Relaxed structures from a DFT study of these cases:
- the reaction CuCl2* + NH3(g) → CuCl2(NH3)* at a top Cu atom (originally bonded to 3 O) on bare CuO(111)
- the reaction CuCl2(NH3)* + 2 H* (on O) → Cu vacancy holding 2 H + CuCl2(NH3)(g) at a top Cu atom (originally bonded to 3 O) on bare CuO(111)
- the reaction Cu* + 2 HCl(g) + NH3(g) → Cu vacancy holding 2 H + CuCl2(NH3)(g) at a top Cu atom (originally bonded to 3 O) on bare CuO(111)
- the etch reaction CuO(s) + 2 HCl(g) + NH3(g) → CuCl2(NH3)(g) + H2O(g) of bulk CuO (P21/c)
- a top Cu atom (originally bonded to 3 O) carrying 2 Cl (the surface has 2 H on its O atoms) on bare CuO(111)
- a top Cu atom (originally bonded to 3 O) carrying 2 Cl and 1 NH3 (the surface has 2 H on its O atoms) on bare CuO(111)

They can include metastable forms and reference structures, such as a clean host or a free molecule. Learned potentials proposed many of the starting structures, and made any amorphous part.

A slab (Cl2Cu64H2O64), relaxed in r2SCAN+rVV10 with the first 32 atoms held:
132
Lattice="11.4928 0 0 -4.6043 12.0532 0 0 0 27.5" pbc="T T F"
O -0.957 4.084 6
O 1.908 4.104 6.036
O 4.789 4.084 6
O 7.654 4.104 6.036
O -3.258 10.11 6.002
O -0.391 10.13 6.024
O 2.489 10.11 6.002
O 5.355 10.13 6.024
Cu 0.477 5.282 6.406
Cu 3.379 5.284 6.414
Cu 6.224 5.282 6.406
Cu 9.125 5.284 6.414
Cu -1.823 11.306 6.404
Cu 1.077 11.31 6.412
Cu 3.924 11.306 6.404
Cu 6.823 11.31 6.412
Cu 1.653 2.388 6.542
Cu 4.533 2.367 6.522
Cu 7.399 2.388 6.542
Cu 10.28 2.367 6.522
Cu -0.644 8.418 6.542
Cu 2.236 8.392 6.523
Cu 5.103 8.418 6.542
Cu 7.982 8.392 6.523
O 1.373 0.529 6.86
O 4.236 0.52 6.859
O 7.12 0.529 6.86
O 9.982 0.52 6.859
O 1.934 6.548 6.859
O 7.68 6.548 6.859
O -0.93 6.558 6.861
O 4.816 6.558 6.861
O 4.595 2.571 8.441
O 10.335 2.587 8.441
O 2.292 8.614 8.438
O 8.035 8.602 8.441
O 1.691 2.558 8.463
O 7.447 2.557 8.468
O -0.604 8.58 8.469
O 5.134 8.588 8.464
Cu 1.407 0.704 8.813
Cu 4.281 0.727 8.816
Cu 7.154 0.707 8.831
Cu 10.024 0.748 8.815
Cu -0.881 6.749 8.846
Cu 4.865 6.743 8.824
Cu 1.985 6.784 8.815
Cu 7.741 6.777 8.826
Cu 0.282 3.79 8.888
Cu 3.132 3.762 8.857
Cu 6.031 3.781 8.889
Cu 8.879 3.772 8.873
Cu -2.021 9.793 8.904
Cu 0.829 9.781 8.894
Cu 3.724 9.812 8.903
Cu 6.569 9.785 8.873
O 4.571 4.941 9.347
O 1.721 4.973 9.334
O -1.174 4.955 9.375
O 7.463 4.973 9.36
O -3.481 10.948 9.363
O -0.593 10.965 9.389
O 2.264 10.96 9.387
O 5.16 10.994 9.363
O 1.459 1.024 10.715
O 4.319 0.988 10.742
O 7.211 1.026 10.749
O 4.95 7.051 10.745
O 10.06 1.005 10.756
O 2.034 7.044 10.753
O 7.814 7.043 10.784
O -0.801 7.078 10.79
Cu 0.004 2.185 11.202
Cu 2.903 2.194 11.214
Cu 5.749 2.176 11.214
Cu 8.647 2.207 11.239
Cu 3.482 8.209 11.239
Cu 1.778 5.217 11.264
Cu 4.645 5.243 11.261
Cu 7.518 5.223 11.29
Cu -1.098 5.26 11.291
Cu -2.257 8.236 11.303
Cu 6.39 8.238 11.264
Cu 0.643 8.254 11.33
Cu -0.552 11.228 11.321
Cu 5.217 11.248 11.305
Cu -3.419 11.274 11.264
Cu 2.345 11.274 11.307
O 1.443 3.38 11.648
O 4.336 3.398 11.643
O 7.185 3.39 11.677
O 10.086 3.415 11.655
O 4.925 9.41 11.682
O 2.107 9.436 11.752
O 7.806 9.429 11.802
O -0.836 9.399 11.891
O -3.335 11.595 13.147
O 1.883 5.407 13.21
O 4.706 5.419 13.221
O 2.395 11.519 13.233
O -0.461 11.619 13.191
O -1.024 5.418 13.275
O 7.585 5.452 13.256
O 5.285 11.476 13.261
Cu -1.317 3.548 13.584
Cu 1.54 3.593 13.571
Cu 4.416 3.574 13.571
Cu 7.294 3.601 13.595
Cu 4.982 9.634 13.594
Cu -0.154 0.715 13.713
Cu 5.599 0.738 13.746
Cu 8.44 0.69 13.706
Cu 2.693 0.765 13.712
Cu 0.459 6.625 13.699
Cu 3.32 6.702 13.66
Cu 6.116 6.652 13.691
Cu 2.025 9.658 13.7
Cu -3.492 9.766 13.698
Cu -2.43 6.604 13.767
Cu -0.632 9.813 13.805
O 1.87 7.81 13.999
O 7.049 1.909 14.139
O 9.904 1.859 14.125
O 4.76 7.892 14.096
O 1.259 1.92 14.164
O 4.172 1.91 14.184
O 7.616 7.854 14.23
O -0.978 7.872 14.308
H 7.601 8.028 15.187
H -0.934 7.961 15.273
Cl 0.816 10.186 15.579
Cl -2.853 10.169 15.759

A slab (Cl2Cu64H2O64), relaxed in r2SCAN+rVV10 with the first 32 atoms held:
132
Lattice="11.4928 0 0 -4.6043 12.0532 0 0 0 27.5" pbc="T T F"
O -0.957 4.084 6
O 1.908 4.104 6.036
O 4.789 4.084 6
O 7.654 4.104 6.036
O -3.258 10.11 6.002
O -0.391 10.13 6.024
O 2.489 10.11 6.002
O 5.355 10.13 6.024
Cu 0.477 5.282 6.406
Cu 3.379 5.284 6.414
Cu 6.224 5.282 6.406
Cu 9.125 5.284 6.414
Cu -1.823 11.306 6.404
Cu 1.077 11.31 6.412
Cu 3.924 11.306 6.404
Cu 6.823 11.31 6.412
Cu 1.653 2.388 6.542
Cu 4.533 2.367 6.522
Cu 7.399 2.388 6.542
Cu 10.28 2.367 6.522
Cu -0.644 8.418 6.542
Cu 2.236 8.392 6.523
Cu 5.103 8.418 6.542
Cu 7.982 8.392 6.523
O 1.373 0.529 6.86
O 4.236 0.52 6.859
O 7.12 0.529 6.86
O 9.982 0.52 6.859
O 1.934 6.548 6.859
O 7.68 6.548 6.859
O -0.93 6.558 6.861
O 4.816 6.558 6.861
O 4.582 2.568 8.445
O 10.329 2.587 8.442
O 2.294 8.606 8.441
O 8.038 8.612 8.436
O 1.682 2.564 8.463
O 7.438 2.556 8.466
O -0.607 8.581 8.469
O 5.141 8.588 8.464
Cu 1.397 0.714 8.816
Cu 4.267 0.724 8.823
Cu 7.143 0.704 8.82
Cu 10.016 0.748 8.815
Cu -0.884 6.749 8.844
Cu 4.865 6.744 8.825
Cu 1.987 6.781 8.823
Cu 7.742 6.783 8.816
Cu 0.274 3.794 8.892
Cu 3.124 3.764 8.864
Cu 6.022 3.781 8.884
Cu 8.87 3.773 8.866
Cu -2.021 9.8 8.908
Cu 0.827 9.776 8.891
Cu 3.729 9.806 8.901
Cu 6.573 9.79 8.875
O 4.565 4.943 9.347
O 7.454 4.975 9.34
O -1.183 4.956 9.372
O 1.713 4.976 9.351
O 2.265 10.949 9.376
O -3.479 10.962 9.357
O -0.587 10.962 9.403
O 5.159 10.994 9.365
O 1.422 1.039 10.725
O 7.179 1.026 10.729
O 4.949 7.053 10.747
O 4.28 0.984 10.754
O 10.03 1.01 10.756
O 2.04 7.043 10.78
O 7.82 7.043 10.755
O -0.798 7.075 10.787
Cu -0.029 2.195 11.207
Cu 2.87 2.198 11.225
Cu 5.714 2.175 11.204
Cu 8.613 2.209 11.227
Cu 1.759 5.222 11.281
Cu 4.637 5.247 11.262
Cu 7.499 5.226 11.268
Cu -1.12 5.261 11.287
Cu -2.255 8.24 11.295
Cu 3.489 8.211 11.255
Cu 6.4 8.236 11.264
Cu 0.642 8.251 11.319
Cu -0.564 11.223 11.342
Cu -3.451 11.287 11.266
Cu 2.316 11.273 11.282
Cu 5.191 11.251 11.309
O 4.304 3.404 11.639
O 1.413 3.393 11.663
O 7.149 3.389 11.653
O 10.049 3.417 11.655
O 4.928 9.41 11.688
O 7.809 9.451 11.732
O 2.098 9.42 11.802
O -0.803 9.386 11.9
O 1.844 5.438 13.246
O 4.707 5.422 13.224
O 7.547 5.436 13.215
O -3.43 11.565 13.165
O -0.53 11.602 13.23
O 2.325 11.585 13.179
O -1.083 5.422 13.268
O 5.207 11.488 13.265
Cu 1.502 3.601 13.584
Cu 4.379 3.583 13.568
Cu 7.227 3.611 13.572
Cu 10.11 3.557 13.582
Cu 4.945 9.637 13.599
Cu -0.23 0.712 13.705
Cu 8.369 0.723 13.701
Cu 2.613 0.75 13.709
Cu 5.519 0.761 13.739
Cu -2.513 6.665 13.696
Cu 3.335 6.657 13.705
Cu 6.134 6.712 13.667
Cu -3.548 9.683 13.679
Cu 1.977 9.77 13.698
Cu 0.381 6.569 13.757
Cu -0.862 9.816 13.829
O 7.589 7.866 14.012
O 1.185 1.924 14.133
O 9.839 1.871 14.132
O 4.717 7.896 14.107
O 4.087 1.918 14.164
O 6.97 1.929 14.15
O 1.851 7.819 14.227
O -0.996 7.853 14.312
H 1.834 8.01 15.182
H -1.13 7.942 15.269
Cl -2.387 10.187 15.583
Cl 1.248 10.256 15.718

A slab (Cl2Cu64H2O64), relaxed in r2SCAN+rVV10 with the first 32 atoms held:
132
Lattice="11.4928 0 0 -4.6043 12.0532 0 0 0 27.5" pbc="T T F"
O -0.957 4.084 6
O 1.908 4.104 6.036
O 4.789 4.084 6
O 7.654 4.104 6.036
O -3.258 10.11 6.002
O -0.391 10.13 6.024
O 2.489 10.11 6.002
O 5.355 10.13 6.024
Cu 0.477 5.282 6.406
Cu 3.379 5.284 6.414
Cu 6.224 5.282 6.406
Cu 9.125 5.284 6.414
Cu -1.823 11.306 6.404
Cu 1.077 11.31 6.412
Cu 3.924 11.306 6.404
Cu 6.823 11.31 6.412
Cu 1.653 2.388 6.542
Cu 4.533 2.367 6.522
Cu 7.399 2.388 6.542
Cu 10.28 2.367 6.522
Cu -0.644 8.418 6.542
Cu 2.236 8.392 6.523
Cu 5.103 8.418 6.542
Cu 7.982 8.392 6.523
O 1.373 0.529 6.86
O 4.236 0.52 6.859
O 7.12 0.529 6.86
O 9.982 0.52 6.859
O 1.934 6.548 6.859
O 7.68 6.548 6.859
O -0.93 6.558 6.861
O 4.816 6.558 6.861
O 4.583 2.568 8.445
O 10.33 2.587 8.442
O 2.293 8.606 8.441
O 8.038 8.612 8.436
O 1.683 2.564 8.463
O 7.438 2.556 8.466
O -0.607 8.581 8.469
O 5.14 8.588 8.464
Cu 1.397 0.714 8.816
Cu 4.267 0.724 8.823
Cu 7.143 0.704 8.82
Cu 10.016 0.748 8.815
Cu -0.884 6.749 8.844
Cu 4.866 6.744 8.825
Cu 1.988 6.781 8.823
Cu 7.742 6.783 8.816
Cu 0.275 3.793 8.892
Cu 3.125 3.764 8.864
Cu 6.022 3.78 8.884
Cu 8.871 3.773 8.866
Cu -2.021 9.8 8.908
Cu 0.827 9.776 8.891
Cu 3.729 9.806 8.902
Cu 6.573 9.791 8.875
O 4.566 4.943 9.347
O 7.455 4.975 9.34
O -1.182 4.956 9.372
O 1.714 4.976 9.351
O 2.265 10.949 9.377
O -3.48 10.962 9.357
O -0.587 10.962 9.403
O 5.159 10.994 9.365
O 1.423 1.039 10.725
O 7.179 1.026 10.729
O 4.95 7.053 10.747
O 4.28 0.984 10.755
O 10.03 1.01 10.755
O 2.041 7.043 10.78
O 7.821 7.043 10.755
O -0.797 7.075 10.787
Cu -0.029 2.195 11.207
Cu 2.87 2.198 11.225
Cu 5.714 2.175 11.204
Cu 8.613 2.209 11.227
Cu 1.76 5.222 11.28
Cu 4.638 5.247 11.262
Cu 7.499 5.226 11.268
Cu -1.12 5.262 11.287
Cu -2.255 8.24 11.295
Cu 3.49 8.211 11.255
Cu 6.4 8.236 11.264
Cu 0.642 8.252 11.319
Cu -0.565 11.222 11.342
Cu -3.451 11.287 11.266
Cu 2.316 11.273 11.282
Cu 5.191 11.251 11.309
O 4.305 3.404 11.639
O 1.413 3.393 11.663
O 7.149 3.389 11.653
O 10.05 3.418 11.655
O 4.928 9.41 11.688
O 7.809 9.451 11.732
O 2.099 9.42 11.802
O -0.802 9.386 11.901
O 1.844 5.438 13.246
O 4.707 5.422 13.224
O 7.547 5.436 13.214
O -3.431 11.565 13.164
O -0.53 11.602 13.23
O 2.324 11.584 13.179
O -1.083 5.422 13.268
O 5.207 11.488 13.265
Cu 1.502 3.602 13.584
Cu 4.379 3.583 13.567
Cu 7.227 3.611 13.572
Cu 10.11 3.557 13.582
Cu 4.945 9.637 13.599
Cu -0.23 0.712 13.705
Cu 8.368 0.723 13.701
Cu 2.612 0.75 13.709
Cu 5.519 0.761 13.739
Cu -2.513 6.665 13.696
Cu 3.336 6.657 13.705
Cu 6.134 6.711 13.667
Cu -3.548 9.683 13.679
Cu 1.976 9.77 13.698
Cu 0.381 6.57 13.757
Cu -0.86 9.817 13.831
O 7.589 7.866 14.011
O 1.185 1.924 14.133
O 9.838 1.871 14.131
O 4.717 7.896 14.107
O 4.087 1.919 14.164
O 6.97 1.929 14.15
O 1.851 7.819 14.228
O -0.996 7.853 14.312
H 1.834 8.01 15.182
H -1.13 7.942 15.27
Cl -2.39 10.187 15.583
Cl 1.24 10.255 15.716

A slab (Cl2Cu64H2O64), relaxed in r2SCAN+rVV10 with the first 32 atoms held:
132
Lattice="11.4928 0 0 -4.6043 12.0532 0 0 0 27.5" pbc="T T F"
O -0.957 4.084 6
O 1.908 4.104 6.036
O 4.789 4.084 6
O 7.654 4.104 6.036
O -3.258 10.11 6.002
O -0.391 10.13 6.024
O 2.489 10.11 6.002
O 5.355 10.13 6.024
Cu 0.477 5.282 6.406
Cu 3.379 5.284 6.414
Cu 6.224 5.282 6.406
Cu 9.125 5.284 6.414
Cu -1.823 11.306 6.404
Cu 1.077 11.31 6.412
Cu 3.924 11.306 6.404
Cu 6.823 11.31 6.412
Cu 1.653 2.388 6.542
Cu 4.533 2.367 6.522
Cu 7.399 2.388 6.542
Cu 10.28 2.367 6.522
Cu -0.644 8.418 6.542
Cu 2.236 8.392 6.523
Cu 5.103 8.418 6.542
Cu 7.982 8.392 6.523
O 1.373 0.529 6.86
O 4.236 0.52 6.859
O 7.12 0.529 6.86
O 9.982 0.52 6.859
O 1.934 6.548 6.859
O 7.68 6.548 6.859
O -0.93 6.558 6.861
O 4.816 6.558 6.861
O 4.584 2.566 8.445
O 10.327 2.592 8.441
O 2.288 8.612 8.438
O 8.037 8.605 8.437
O 1.68 2.565 8.461
O 7.439 2.563 8.465
O -0.607 8.582 8.469
O 5.134 8.578 8.468
Cu 1.396 0.714 8.811
Cu 4.268 0.725 8.823
Cu 7.142 0.715 8.822
Cu 10.012 0.752 8.811
Cu 4.862 6.73 8.834
Cu -0.883 6.753 8.849
Cu 1.984 6.783 8.816
Cu 7.744 6.777 8.82
Cu 0.272 3.797 8.89
Cu 3.124 3.76 8.866
Cu 6.02 3.777 8.894
Cu 8.872 3.778 8.872
Cu -2.022 9.798 8.905
Cu 0.825 9.781 8.894
Cu 3.724 9.808 8.894
Cu 6.568 9.785 8.866
O 1.713 4.975 9.341
O -3.484 10.959 9.342
O 4.562 4.928 9.369
O -1.182 4.961 9.382
O 7.452 4.973 9.355
O -0.592 10.965 9.405
O 2.263 10.963 9.364
O 5.157 10.995 9.352
O 1.427 1.038 10.717
O 7.172 1.04 10.737
O 10.026 1.013 10.749
O 4.283 0.991 10.758
O 2.037 7.042 10.756
O 4.952 7.03 10.757
O 7.826 7.038 10.764
O -0.797 7.085 10.794
Cu -0.031 2.196 11.198
Cu 2.872 2.208 11.221
Cu 5.709 2.187 11.222
Cu 8.614 2.215 11.234
Cu 3.489 8.202 11.232
Cu 6.395 8.229 11.243
Cu -3.451 11.281 11.244
Cu 1.775 5.219 11.27
Cu 4.648 5.219 11.295
Cu 7.502 5.226 11.284
Cu -1.111 5.272 11.3
Cu -2.253 8.244 11.301
Cu 0.647 8.257 11.332
Cu -0.569 11.23 11.34
Cu 2.332 11.279 11.273
Cu 5.196 11.251 11.29
O 1.407 3.388 11.652
O 4.301 3.379 11.71
O 7.154 3.393 11.679
O 10.052 3.425 11.659
O 2.117 9.438 11.734
O 4.928 9.408 11.668
O 7.797 9.442 11.733
O -0.818 9.403 11.912
O -3.428 11.549 13.137
O 1.897 5.398 13.223
O 2.373 11.528 13.185
O 5.243 11.494 13.247
O -0.521 11.647 13.222
O -1.055 5.438 13.283
O 7.536 5.444 13.251
O 4.776 5.483 13.263
Cu -1.355 3.575 13.584
Cu 1.537 3.583 13.575
Cu 7.21 3.603 13.598
Cu 5.014 9.645 13.578
Cu -0.205 0.717 13.694
Cu 2.601 0.695 13.732
Cu 8.404 0.707 13.693
Cu 4.44 3.698 13.7
Cu 0.452 6.618 13.702
Cu -2.475 6.669 13.718
Cu 3.326 6.716 13.655
Cu 6.168 6.718 13.665
Cu -3.556 9.67 13.664
Cu 2.012 9.662 13.667
Cu 5.589 0.695 13.767
Cu -0.726 9.835 13.856
O 1.869 7.811 13.975
O 7.593 7.84 14.049
O 9.866 1.879 14.114
O 4.798 7.9 14.061
O 1.23 1.898 14.167
O 6.996 1.9 14.162
O -0.966 7.883 14.289
O 4.131 1.94 14.404
H -1.004 7.94 15.257
H 4.12 1.939 15.37
Cl -2.544 10.196 15.588
Cl 0.974 10.242 15.579

A slab (Cl2Cu64H5NO64), relaxed in r2SCAN+rVV10 with the first 32 atoms held:
136
Lattice="11.4928 0 0 -4.6043 12.0532 0 0 0 27.5" pbc="T T F"
O -0.957 4.084 6
O 1.908 4.104 6.036
O 4.789 4.084 6
O 7.654 4.104 6.036
O -3.258 10.11 6.002
O -0.391 10.13 6.024
O 2.489 10.11 6.002
O 5.355 10.13 6.024
Cu 0.477 5.282 6.406
Cu 3.379 5.284 6.414
Cu 6.224 5.282 6.406
Cu 9.125 5.284 6.414
Cu -1.823 11.306 6.404
Cu 1.077 11.31 6.412
Cu 3.924 11.306 6.404
Cu 6.823 11.31 6.412
Cu 1.653 2.388 6.542
Cu 4.533 2.367 6.522
Cu 7.399 2.388 6.542
Cu 10.28 2.367 6.522
Cu -0.644 8.418 6.542
Cu 2.236 8.392 6.523
Cu 5.103 8.418 6.542
Cu 7.982 8.392 6.523
O 1.373 0.529 6.86
O 4.236 0.52 6.859
O 7.12 0.529 6.86
O 9.982 0.52 6.859
O 1.934 6.548 6.859
O 7.68 6.548 6.859
O -0.93 6.558 6.861
O 4.816 6.558 6.861
O 10.329 2.587 8.441
O 2.292 8.614 8.437
O 8.047 8.611 8.437
O 1.685 2.561 8.464
O 4.583 2.558 8.452
O 7.438 2.562 8.464
O -0.604 8.588 8.473
O 5.144 8.589 8.462
Cu 1.397 0.713 8.818
Cu 4.262 0.715 8.842
Cu 7.14 0.713 8.817
Cu 10.012 0.748 8.811
Cu -0.874 6.748 8.84
Cu 4.871 6.745 8.824
Cu 2 6.78 8.81
Cu 7.742 6.779 8.812
Cu 0.276 3.792 8.888
Cu 3.127 3.761 8.863
Cu 6.02 3.781 8.884
Cu 8.872 3.776 8.865
Cu -2.014 9.808 8.917
Cu 0.828 9.784 8.904
Cu 3.73 9.809 8.895
Cu 6.578 9.789 8.874
O 4.566 4.944 9.348
O 1.715 4.973 9.341
O 7.453 4.973 9.344
O -1.179 4.955 9.368
O -3.477 10.962 9.363
O 2.27 10.961 9.366
O 5.164 10.992 9.359
O -0.584 10.961 9.465
O 1.422 1.039 10.727
O 7.161 1.04 10.726
O 10.018 1.009 10.75
O 2.086 7.032 10.746
O 4.968 7.063 10.741
O 4.272 0.999 10.785
O 7.815 7.033 10.75
O -0.778 7.067 10.777
Cu -0.041 2.191 11.2
Cu 2.854 2.214 11.233
Cu 5.701 2.198 11.2
Cu 8.601 2.21 11.222
Cu 3.509 8.224 11.245
Cu 1.761 5.221 11.273
Cu 7.486 5.224 11.275
Cu -1.12 5.255 11.291
Cu 4.624 5.269 11.266
Cu -2.258 8.21 11.256
Cu 0.695 8.218 11.295
Cu 6.414 8.242 11.271
Cu -3.423 11.286 11.273
Cu 2.324 11.288 11.274
Cu 5.209 11.252 11.3
Cu -0.533 11.265 11.433
O 4.29 3.424 11.645
O 10.035 3.41 11.645
O 1.39 3.394 11.661
O 7.137 3.391 11.663
O 4.95 9.418 11.688
O 7.846 9.446 11.735
O 2.112 9.451 11.743
O -0.784 9.401 11.858
H -0.823 9.231 12.829
O 1.827 5.418 13.228
O 7.508 5.427 13.234
O 4.659 5.474 13.23
O -3.34 11.559 13.173
O 2.335 11.582 13.185
O -1.097 5.399 13.261
O 5.261 11.488 13.255
O -0.429 11.653 13.337
Cu 10.123 3.549 13.574
Cu 1.493 3.604 13.586
Cu 7.217 3.605 13.584
Cu 4.398 3.654 13.571
Cu 4.962 9.647 13.598
Cu -0.163 0.705 13.712
Cu 8.432 0.702 13.698
Cu 2.674 0.799 13.682
Cu 5.592 0.804 13.701
Cu -2.535 6.647 13.681
Cu 0.374 6.63 13.673
Cu 3.256 6.739 13.659
Cu 6.088 6.725 13.664
Cu -3.511 9.664 13.675
Cu 1.988 9.692 13.676
O 1.781 7.84 13.934
O -1.065 7.874 14.035
O 7.558 7.854 13.98
O 9.891 1.858 14.138
O 4.691 7.926 14.099
O 1.249 1.917 14.187
O 7.021 1.903 14.173
O 4.19 1.969 14.187
H -1.108 8.261 14.921
Cu -0.673 11.129 15.266
Cl -2.64 10.068 15.735
Cl 1.406 10.255 15.776
H 4.04 1.381 16.231
N 3.882 0.498 16.717
H 2.99 0.546 17.196
H 4.615 0.367 17.405

A slab (Cl2Cu64H5NO64), relaxed in r2SCAN+rVV10 with the first 32 atoms held:
136
Lattice="11.4928 0 0 -4.6043 12.0532 0 0 0 27.5" pbc="T T F"
O -0.957 4.084 6
O 1.908 4.104 6.036
O 4.789 4.084 6
O 7.654 4.104 6.036
O -3.258 10.11 6.002
O -0.391 10.13 6.024
O 2.489 10.11 6.002
O 5.355 10.13 6.024
Cu 0.477 5.282 6.406
Cu 3.379 5.284 6.414
Cu 6.224 5.282 6.406
Cu 9.125 5.284 6.414
Cu -1.823 11.306 6.404
Cu 1.077 11.31 6.412
Cu 3.924 11.306 6.404
Cu 6.823 11.31 6.412
Cu 1.653 2.388 6.542
Cu 4.533 2.367 6.522
Cu 7.399 2.388 6.542
Cu 10.28 2.367 6.522
Cu -0.644 8.418 6.542
Cu 2.236 8.392 6.523
Cu 5.103 8.418 6.542
Cu 7.982 8.392 6.523
O 1.373 0.529 6.86
O 4.236 0.52 6.859
O 7.12 0.529 6.86
O 9.982 0.52 6.859
O 1.934 6.548 6.859
O 7.68 6.548 6.859
O -0.93 6.558 6.861
O 4.816 6.558 6.861
O 10.323 2.583 8.441
O 2.295 8.61 8.439
O 8.05 8.614 8.435
O 1.676 2.564 8.463
O 4.572 2.558 8.455
O 7.427 2.558 8.464
O -0.601 8.579 8.468
O 5.149 8.589 8.461
Cu 1.405 0.711 8.816
Cu 4.266 0.712 8.846
Cu 7.142 0.704 8.812
Cu 10.019 0.742 8.812
Cu -0.886 6.747 8.845
Cu 4.862 6.749 8.819
Cu 1.983 6.787 8.823
Cu 7.743 6.787 8.817
Cu 0.267 3.794 8.886
Cu 3.117 3.764 8.86
Cu 6.012 3.781 8.877
Cu 8.861 3.772 8.858
Cu -2.008 9.798 8.929
Cu 0.826 9.776 8.904
Cu 3.735 9.804 8.895
Cu 6.584 9.789 8.873
O 4.556 4.947 9.336
O 1.706 4.981 9.342
O 7.446 4.978 9.331
O -1.194 4.95 9.362
O 2.272 10.948 9.37
O -3.472 10.961 9.362
O -0.58 10.963 9.439
O 5.166 10.987 9.361
O 1.444 1.037 10.724
O 7.182 1.026 10.719
O 4.939 7.068 10.737
O 4.29 0.964 10.799
O 10.044 0.994 10.752
O -0.797 7.045 10.783
O 7.818 7.047 10.754
O 2.031 7.058 10.776
Cu -0.016 2.184 11.193
Cu 2.881 2.201 11.223
Cu 5.718 2.179 11.187
Cu 8.618 2.196 11.212
Cu 4.624 5.263 11.244
Cu -1.133 5.238 11.277
Cu 1.748 5.236 11.268
Cu 7.495 5.23 11.258
Cu -2.243 8.242 11.296
Cu 3.476 8.224 11.255
Cu 6.404 8.238 11.267
Cu 0.614 8.264 11.31
Cu 5.223 11.238 11.302
Cu -3.401 11.282 11.268
Cu 2.332 11.275 11.269
Cu -0.53 11.183 11.426
O 4.312 3.414 11.629
O 7.152 3.386 11.64
O 10.054 3.384 11.638
O 1.416 3.398 11.653
O 4.928 9.407 11.694
O 7.812 9.458 11.74
O -0.814 9.374 11.818
O 2.083 9.439 11.808
O -1.097 5.343 13.238
O 7.519 5.434 13.207
O 1.835 5.467 13.224
O 4.682 5.471 13.203
O -3.291 11.563 13.168
O 2.381 11.618 13.172
O 5.299 11.476 13.259
O -0.364 11.653 13.33
Cu 10.147 3.503 13.567
Cu 1.539 3.627 13.57
Cu 4.428 3.65 13.553
Cu 7.243 3.613 13.561
Cu 4.986 9.637 13.601
Cu -0.117 0.69 13.709
Cu 8.479 0.707 13.704
Cu 2.725 0.796 13.654
Cu 5.632 0.828 13.679
Cu 3.298 6.707 13.687
Cu 6.118 6.735 13.652
Cu -3.443 9.657 13.655
Cu 1.98 9.799 13.692
Cu 0.339 6.538 13.769
Cu 8.968 6.59 13.778
O 7.594 7.857 13.99
O 1.297 1.931 14.129
O 4.7 7.913 14.125
O 9.942 1.827 14.174
O 7.07 1.915 14.167
O 4.225 1.973 14.18
O 1.779 7.87 14.204
O -1.057 7.431 14.641
H -1.092 8.394 14.707
H 1.747 8 15.166
Cu -0.613 11.167 15.227
Cl -2.53 10.047 15.692
Cl 1.545 10.336 15.829
H 4.075 1.392 16.258
N 3.932 0.495 16.72
H 3.036 0.515 17.195
H 4.662 0.364 17.411
